Relaxed structures from a DFT study of atomic F adsorbed on Si-terminated Mo3Si(110) precovered with 14.8 Si per nm²

They can include metastable forms and reference structures, such as a clean host or a free molecule. Learned potentials proposed many of the starting structures, and made any amorphous part.

A slab (FMo48Si44), relaxed in rev-vdW-DF2 with the first 32 atoms held:
93
Lattice="11.9807 0 0 -3.9936 11.2955 0 0 0 25" pbc="T T F"
Si 5.99 0 6
Si 9.984 1.412 6
Si 1.997 2.824 6
Si 5.99 4.236 6
Si -1.997 5.648 6
Si 1.997 7.06 6
Si 5.99 8.472 6
Si -1.997 9.884 6
Mo 0.499 0.706 6.865
Mo 3.494 0.706 6.865
Mo -0.499 3.53 6.865
Mo 8.486 3.53 6.865
Mo 4.493 6.354 6.865
Mo 7.488 6.354 6.865
Mo 0.499 9.178 6.865
Mo 3.494 9.178 6.865
Mo 7.987 0.706 7.729
Mo 5.99 2.118 7.729
Mo 3.994 3.53 7.729
Mo 1.997 4.942 7.729
Mo 0 6.354 7.729
Mo -1.997 7.766 7.729
Mo 7.987 9.178 7.729
Mo 5.99 10.589 7.729
Mo 1.498 2.118 8.594
Mo 10.483 2.118 8.594
Mo 6.489 4.942 8.594
Mo 9.485 4.942 8.594
Mo 2.496 7.766 8.594
Mo 5.491 7.766 8.594
Mo -1.498 10.589 8.594
Mo 1.498 10.589 8.594
Si 0.002 -0.001 9.431
Si 3.995 1.395 9.433
Si -0.004 4.239 9.441
Si 4.004 5.658 9.447
Si 0 8.492 9.432
Si 3.999 9.883 9.446
Si 7.982 2.832 9.47
Si 7.981 7.056 9.472
Mo 9.442 0.672 10.312
Mo 6.536 0.768 10.337
Mo 5.464 3.48 10.314
Mo 2.522 3.602 10.293
Mo 1.45 6.289 10.307
Mo -1.468 6.375 10.295
Mo -2.538 9.124 10.318
Mo 6.54 9.231 10.307
Mo 1.987 0.731 11.139
Mo 0.004 2.131 11.081
Mo 1.997 9.188 11.102
Mo 9.989 3.52 11.155
Mo 8.008 4.941 11.196
Mo 6.003 6.344 11.168
Mo 3.99 7.764 11.164
Mo -0.009 10.601 11.248
Mo 4.374 1.96 12.092
Mo 3.599 5.041 12.141
Mo -0.436 7.852 12.07
Mo 7.606 10.763 12.146
Mo 4.406 10.498 12.151
Mo 7.566 2.199 12.285
Mo 0.439 4.817 12.28
Mo 8.399 7.677 12.264
Si 6.087 0.068 12.746
Si 10.029 1.362 12.686
Si 2.075 2.927 12.664
Si 5.918 4.094 12.734
Si -1.894 5.795 12.748
Si 1.919 6.969 12.675
Si 6.017 8.635 12.669
Si -2.097 9.811 12.715
Si 4.832 6.716 13.633
Si 3.054 8.871 13.61
Si 1.093 0.912 13.729
Si -1.25 3.561 13.708
Si 0.73 9.413 13.676
Si 3.371 0.186 13.825
Si 7.159 6.027 13.75
Si 8.404 4.005 13.872
Si 3.944 3.407 14.237
Si -1.639 8.02 14.243
Si 8.563 0.545 14.405
Si 7.585 9.341 14.402
Si 5.301 1.478 14.593
Si 1.383 5.609 14.589
Si 0.876 3.255 14.742
Si 4.992 9.471 14.815
Si 11.072 0.32 14.877
Si 3.644 5.485 15.243
Si 7.419 2.366 15.285
Si 8.393 7.366 15.352
F 0.426 6.383 15.673

A slab (FMo48Si44), relaxed in rev-vdW-DF2 with the first 32 atoms held:
93
Lattice="11.9807 0 0 -3.9936 11.2955 0 0 0 25" pbc="T T F"
Si 5.99 0 6
Si 9.984 1.412 6
Si 1.997 2.824 6
Si 5.99 4.236 6
Si -1.997 5.648 6
Si 1.997 7.06 6
Si 5.99 8.472 6
Si -1.997 9.884 6
Mo 0.499 0.706 6.865
Mo 3.494 0.706 6.865
Mo -0.499 3.53 6.865
Mo 8.486 3.53 6.865
Mo 4.493 6.354 6.865
Mo 7.488 6.354 6.865
Mo 0.499 9.178 6.865
Mo 3.494 9.178 6.865
Mo 7.987 0.706 7.729
Mo 5.99 2.118 7.729
Mo 3.994 3.53 7.729
Mo 1.997 4.942 7.729
Mo 0 6.354 7.729
Mo -1.997 7.766 7.729
Mo 7.987 9.178 7.729
Mo 5.99 10.589 7.729
Mo 1.498 2.118 8.594
Mo 10.483 2.118 8.594
Mo 6.489 4.942 8.594
Mo 9.485 4.942 8.594
Mo 2.496 7.766 8.594
Mo 5.491 7.766 8.594
Mo -1.498 10.589 8.594
Mo 1.498 10.589 8.594
Si 0 0 9.441
Si 3.998 1.397 9.436
Si -0.01 4.236 9.441
Si 3.995 5.645 9.425
Si -0.006 8.493 9.444
Si 3.996 9.885 9.44
Si 7.988 2.818 9.456
Si 7.984 7.061 9.462
Mo 9.437 0.664 10.309
Mo 6.538 0.768 10.341
Mo 5.471 3.471 10.307
Mo 2.512 3.591 10.327
Mo 1.461 6.308 10.327
Mo -1.478 6.41 10.299
Mo -2.53 9.127 10.335
Mo 6.543 9.218 10.309
Mo 2.004 0.727 11.111
Mo 0.012 2.11 11.128
Mo 7.986 4.925 11.137
Mo 5.987 6.343 11.149
Mo 3.971 7.765 11.117
Mo 1.991 9.164 11.11
Mo 9.968 3.5 11.164
Mo 0.003 10.613 11.248
Mo 4.365 2.047 12.111
Mo 0.359 4.8 12.131
Mo 3.624 5.091 12.104
Mo -0.38 7.867 12.139
Mo 4.419 10.458 12.133
Mo 7.608 10.718 12.139
Mo 8.378 7.628 12.284
Mo 7.537 2.219 12.357
Si 6.098 0.041 12.718
Si 10.007 1.3 12.685
Si 5.974 4.173 12.717
Si -1.977 5.708 12.697
Si 5.97 8.538 12.672
Si -2.079 9.795 12.744
Si 2.039 2.989 12.781
Si 1.956 6.9 12.773
Si 1.039 0.976 13.63
Si 3.029 8.882 13.602
Si -1.148 3.393 13.736
Si 5.204 6.434 13.747
Si 0.716 9.532 13.706
Si 3.341 0.27 13.754
Si 8.488 4.003 13.915
Si 7.545 6.171 14.246
Si -1.875 7.785 14.233
Si 4.064 3.622 14.264
Si -0.028 6.255 14.295
Si 8.549 0.486 14.424
Si 5.466 1.614 14.436
Si 7.501 9.318 14.379
Si 3.094 5.811 14.723
Si 11.073 0.375 14.821
Si 0.923 4.073 14.761
Si 4.956 9.434 14.835
Si 7.504 2.344 15.362
Si 8.426 7.721 15.824
F 8.562 7.88 17.426

A slab (FMo48Si44), relaxed in rev-vdW-DF2 with the first 32 atoms held:
93
Lattice="11.9807 0 0 -3.9936 11.2955 0 0 0 25" pbc="T T F"
Si 5.99 0 6
Si 9.984 1.412 6
Si 1.997 2.824 6
Si 5.99 4.236 6
Si -1.997 5.648 6
Si 1.997 7.06 6
Si 5.99 8.472 6
Si -1.997 9.884 6
Mo 0.499 0.706 6.865
Mo 3.494 0.706 6.865
Mo -0.499 3.53 6.865
Mo 8.486 3.53 6.865
Mo 4.493 6.354 6.865
Mo 7.488 6.354 6.865
Mo 0.499 9.178 6.865
Mo 3.494 9.178 6.865
Mo 7.987 0.706 7.729
Mo 5.99 2.118 7.729
Mo 3.994 3.53 7.729
Mo 1.997 4.942 7.729
Mo 0 6.354 7.729
Mo -1.997 7.766 7.729
Mo 7.987 9.178 7.729
Mo 5.99 10.589 7.729
Mo 1.498 2.118 8.594
Mo 10.483 2.118 8.594
Mo 6.489 4.942 8.594
Mo 9.485 4.942 8.594
Mo 2.496 7.766 8.594
Mo 5.491 7.766 8.594
Mo -1.498 10.589 8.594
Mo 1.498 10.589 8.594
Si -0.004 0.009 9.437
Si 0.003 4.236 9.432
Si 4.011 5.647 9.441
Si 0 8.488 9.43
Si 3.99 9.885 9.444
Si 3.996 1.398 9.459
Si 7.986 2.822 9.47
Si 7.976 7.055 9.466
Mo 9.429 0.665 10.303
Mo 6.506 0.754 10.341
Mo 5.466 3.471 10.305
Mo 2.535 3.571 10.33
Mo 1.485 6.297 10.326
Mo -1.477 6.409 10.303
Mo -2.543 9.114 10.318
Mo 6.532 9.224 10.29
Mo 2.001 0.708 11.108
Mo 9.997 3.535 11.131
Mo 3.983 7.767 11.132
Mo 1.996 9.162 11.115
Mo 0.028 2.122 11.151
Mo 8.004 4.944 11.158
Mo 6.005 6.363 11.2
Mo 0.009 10.584 11.241
Mo 0.365 4.816 12.108
Mo 3.631 5.096 12.127
Mo -0.37 7.854 12.082
Mo 4.368 10.458 12.142
Mo 7.571 10.707 12.115
Mo 4.368 2.035 12.214
Mo 7.609 2.19 12.242
Mo 8.429 7.668 12.307
Si 9.998 1.301 12.672
Si 6.01 4.121 12.687
Si -1.956 5.742 12.732
Si 5.992 8.61 12.652
Si -2.116 9.802 12.695
Si 6.075 0.112 12.792
Si 2.067 3.022 12.786
Si 1.956 6.907 12.787
Si 3.122 0.361 13.635
Si 0.858 1.096 13.598
Si 2.885 8.959 13.627
Si -1.097 3.362 13.69
Si 5.03 6.609 13.751
Si 0.57 9.653 13.757
Si 8.534 3.893 13.885
Si 7.353 5.962 13.852
Si 4.317 3.761 14.294
Si -0.026 6.267 14.26
Si 8.558 0.442 14.403
Si -1.442 8.23 14.432
Si 7.506 9.355 14.394
Si 5.358 1.596 14.654
Si 0.933 4.062 14.733
Si 3.054 5.726 14.788
Si 4.919 9.329 14.78
Si 11.034 0.345 14.883
Si 7.493 2.29 15.284
Si 8.489 7.474 15.338
F 4.61 0.999 15.99

A slab (FMo48Si44), relaxed in rev-vdW-DF2 with the first 32 atoms held:
93
Lattice="11.9807 0 0 -3.9936 11.2955 0 0 0 25" pbc="T T F"
Si 5.99 0 6
Si 9.984 1.412 6
Si 1.997 2.824 6
Si 5.99 4.236 6
Si -1.997 5.648 6
Si 1.997 7.06 6
Si 5.99 8.472 6
Si -1.997 9.884 6
Mo 0.499 0.706 6.865
Mo 3.494 0.706 6.865
Mo -0.499 3.53 6.865
Mo 8.486 3.53 6.865
Mo 4.493 6.354 6.865
Mo 7.488 6.354 6.865
Mo 0.499 9.178 6.865
Mo 3.494 9.178 6.865
Mo 7.987 0.706 7.729
Mo 5.99 2.118 7.729
Mo 3.994 3.53 7.729
Mo 1.997 4.942 7.729
Mo 0 6.354 7.729
Mo -1.997 7.766 7.729
Mo 7.987 9.178 7.729
Mo 5.99 10.589 7.729
Mo 1.498 2.118 8.594
Mo 10.483 2.118 8.594
Mo 6.489 4.942 8.594
Mo 9.485 4.942 8.594
Mo 2.496 7.766 8.594
Mo 5.491 7.766 8.594
Mo -1.498 10.589 8.594
Mo 1.498 10.589 8.594
Si 7.988 2.826 9.432
Si -0.009 4.245 9.427
Si 3.992 5.647 9.44
Si 3.997 9.883 9.435
Si 7.99 11.279 9.423
Si 4.006 1.406 9.468
Si 7.995 7.063 9.46
Si 0.008 8.485 9.454
Mo 9.461 0.644 10.31
Mo 6.527 0.771 10.335
Mo 5.457 3.489 10.321
Mo 2.542 3.58 10.319
Mo 1.462 6.28 10.326
Mo -1.475 6.412 10.316
Mo -2.532 9.115 10.337
Mo 6.553 9.221 10.329
Mo 1.981 0.726 11.097
Mo -0.013 2.112 11.058
Mo 5.986 6.382 11.116
Mo 3.972 7.773 11.127
Mo 1.993 9.193 11.147
Mo 9.962 3.519 11.186
Mo 7.967 4.957 11.167
Mo -0.018 10.594 11.237
Mo 7.61 2.276 12.137
Mo 0.334 4.74 12.133
Mo 4.373 10.456 12.115
Mo 4.396 2.043 12.23
Mo 3.625 5.063 12.168
Mo -0.363 7.843 12.154
Mo 7.582 10.741 12.172
Mo 8.463 7.686 12.339
Si 6.072 0.166 12.738
Si 9.941 1.311 12.707
Si 1.968 2.886 12.671
Si -1.979 5.706 12.724
Si 1.93 6.858 12.724
Si 5.976 8.555 12.686
Si -2.058 9.853 12.712
Si 5.977 4.131 12.753
Si 1.206 0.817 13.684
Si 5.249 6.407 13.676
Si 3.07 8.803 13.677
Si 0.773 9.517 13.735
Si 10.665 3.38 13.796
Si 3.552 0.288 13.889
Si 7.604 5.831 13.851
Si 8.093 0.648 14.264
Si -0.022 6.23 14.308
Si 3.43 3.765 14.392
Si -1.527 8.217 14.425
Si 7.271 9.527 14.463
Si 6.931 2.648 14.653
Si 0.858 3.971 14.685
Si 11.084 0.696 14.771
Si 3.14 6.239 14.75
Si 4.836 9.769 14.882
Si 8.751 4.11 15.05
Si 4.683 1.971 15.176
Si 8.362 7.631 15.31
F 9.147 4.488 16.578

A slab (FMo48Si44), relaxed in rev-vdW-DF2 with the first 32 atoms held:
93
Lattice="11.9807 0 0 -3.9936 11.2955 0 0 0 25" pbc="T T F"
Si 5.99 0 6
Si 9.984 1.412 6
Si 1.997 2.824 6
Si 5.99 4.236 6
Si -1.997 5.648 6
Si 1.997 7.06 6
Si 5.99 8.472 6
Si -1.997 9.884 6
Mo 0.499 0.706 6.865
Mo 3.494 0.706 6.865
Mo -0.499 3.53 6.865
Mo 8.486 3.53 6.865
Mo 4.493 6.354 6.865
Mo 7.488 6.354 6.865
Mo 0.499 9.178 6.865
Mo 3.494 9.178 6.865
Mo 7.987 0.706 7.729
Mo 5.99 2.118 7.729
Mo 3.994 3.53 7.729
Mo 1.997 4.942 7.729
Mo 0 6.354 7.729
Mo -1.997 7.766 7.729
Mo 7.987 9.178 7.729
Mo 5.99 10.589 7.729
Mo 1.498 2.118 8.594
Mo 10.483 2.118 8.594
Mo 6.489 4.942 8.594
Mo 9.485 4.942 8.594
Mo 2.496 7.766 8.594
Mo 5.491 7.766 8.594
Mo -1.498 10.589 8.594
Mo 1.498 10.589 8.594
Si 3.998 1.392 9.432
Si -0.012 4.238 9.437
Si 3.984 5.649 9.433
Si 7.99 7.058 9.443
Si 3.995 9.878 9.445
Si -3.991 11.293 9.447
Si 7.987 2.815 9.45
Si 0.003 8.488 9.453
Mo 9.447 0.659 10.302
Mo 6.546 0.771 10.347
Mo 5.461 3.47 10.301
Mo 2.498 3.585 10.331
Mo 1.454 6.303 10.329
Mo -1.467 6.403 10.296
Mo -2.528 9.14 10.323
Mo 6.548 9.227 10.312
Mo 2.003 0.728 11.125
Mo 0.009 2.101 11.104
Mo 7.983 4.909 11.132
Mo 5.995 6.336 11.102
Mo 2.001 9.177 11.13
Mo 9.973 3.49 11.177
Mo 3.992 7.768 11.165
Mo 0 10.605 11.235
Mo 4.369 2.033 12.092
Mo 3.602 5.067 12.107
Mo 4.411 10.498 12.135
Mo 0.338 4.779 12.159
Mo 8.403 7.599 12.156
Mo -0.38 7.869 12.156
Mo 7.582 10.716 12.217
Mo 7.521 2.268 12.357
Si 6.089 0.074 12.729
Si 9.966 1.327 12.669
Si 5.921 4.194 12.717
Si -1.996 5.707 12.684
Si 6.027 8.568 12.673
Si -2.101 9.77 12.741
Si 2.003 2.957 12.795
Si 1.926 6.892 12.753
Si 3.158 8.799 13.602
Si 1.134 0.875 13.654
Si 5.085 6.536 13.656
Si 0.828 9.468 13.693
Si 3.433 0.2 13.772
Si 10.752 3.455 13.813
Si 8.391 4.137 13.9
Si 7.406 6.312 14.194
Si -2.009 7.756 14.194
Si 3.923 3.614 14.262
Si -0.097 6.322 14.312
Si 8.406 0.667 14.408
Si 5.37 1.677 14.457
Si 7.072 9.64 14.566
Si 3.038 5.891 14.708
Si 11.026 0.761 14.81
Si 0.87 4.176 14.794
Si 4.699 9.748 15.075
Si 7.392 2.514 15.359
Si 8.229 7.922 15.71
F 8.342 8.03 17.32
